Computed values

formula & system & theory & remark & N(E_F) in cation plane 7 [per eV per cation] & N(E_F) in cation plane 8 [per eV per cation] \\
\hline
parallel-plate capacitor of wurtzite-type Al0.67Sc0.33N(0001) with both Mo(110) plates grounded & 8 cation planes thick, ordered alloy with zigzag chains of the rarer cation, bcc Mo strained to fit the film, abrupt single-domain model, with Pt in place of the metal of the electrode's first plane at its top interface, polarized toward the top interface, planes counted from the interface that the polarization points away from & r2SCAN+rVV10 & not checked against measurements; an electrode reconstructed & 0.0090 & 0.041 \\
parallel-plate capacitor of wurtzite-type Al0.86Sc0.14N(0001) with both Ni(111) plates grounded & single-domain ordered alloy film of 8 cation planes, less abundant cation in zigzag chains, atomically sharp contacts to fcc nickel strained to the film, first plane at the interface P points away from & r2SCAN+rVV10 & not checked against measurements & 0.0057 & 0.018 \\